Simulation summary

Formula & System & Functional & Remark & Result \\
\hline
monoclinic ZrO$_{2}$ & Zr-site Ti next to an O self-interstitial (Ti$_\text{Zr}$–O$_\text{i}$), charge +2, atom: Ti with 8 O at 1.92 to 2.24 Å, part of the defect & r2SCAN ΔSCF & such values missed their lab check, which had only other elements & Ti 2p BE shift referenced to the titanium-on-zirconium defect with charge 0 0.56 eV; initial-state Ti 2p binding-energy shift with respect to the Ti_Zr defect with charge 0 0.65 eV; core-hole screening contribution to the Ti 2p binding-energy shift with respect to substitutional Ti_Zr with charge 0 -0.09 eV \\
4H-SiC & C-site Cl next to Si-site Ti (Cl$_\text{C}$–Ti$_\text{Si}$), 4H polytype, charge +3, on the C site with 4 Si at 1.89 Å and the Si site with 4 C at 1.88 to 1.89 Å, atom: Ti with 4 C at 1.96 to 2.18 Å, 1 Cl at 2.53 Å and 3 Si at 2.59 Å, part of the defect & PBEsol ΔSCF on r2SCAN geometries & such values missed their lab check, which had only other elements & Ti 2p BE shift referenced to the titanium-on-silicon defect with charge 0 0.98 eV \\
baddeleyite-type HfO$_{2}$ & Hf-site Al next to Hf-site Ti (Al$_\text{Hf}$–Ti$_\text{Hf}$), charge -1, atom: Ti with 7 O at 1.89 to 2.32 Å, part of the defect & PBEsol ΔSCF on r2SCAN geometries & such values missed their lab check, which had only other elements & Ti 2p BE shift referenced to the titanium-on-hafnium defect with charge 0 -0.28 eV \\
TiN(001)/m-HfO$_{2}$(010)/TiN(001) (+7.5 O/nm²) & Ti atom (bonded to 4 O at 1.75 to 2.37 Å and 3 N at 2.13 to 2.39 Å; bonded to the added N; 0.9 Å outside the electrode's outer plane) at interstitial N (in the electrode's outer plane) in a stack & r2SCAN ΔSCF & atoms' shifts narrowly missed their lab check; one small model of the interface; includes a wider rearrangement of the stack & Ti 2p core-level shift (CLS) referenced to the same atom in the defect-free cell -0.04 eV \\
o-Hf$_{0.5}$Zr$_{0.5}$O$_{2}$ layer with TiN(111) contacts on both sides and a surplus of 5.6 O atoms per nm² & Ti atom (bonded to 1 C at 2.09 Å and 5 N at 2.10 to 2.17 Å; bonded to the added C; 2.3 Å into the electrode from the electrode's outer plane that the polarization points towards) at C on N's site (1.1 Å into the electrode from the electrode's outer plane that the polarization points towards) in a stack & LAK ΔSCF on r2SCAN geometries & atoms' shifts narrowly missed their lab check; one small model of the interface; the oxide has a head-to-head domain wall & Ti 2p core-level shift (CLS) referenced to the same atom in the defect-free cell -0.07 eV \\